Simulation summary

| Crystal | Symmetry | Case | Theory | Result |
|---|---|---|---|---|
| BiAsO₄ | I4₁/a, No. 88 | +2% (001) biaxial strain | AM05 | me* 0.54 m₀ |
| MgW | Cmmm | -2% biaxial strain in the (010) plane | PBEsol | lowest optical-branch frequency at the BZ center (negative for an imaginary mode) 105.1 cm^-1 |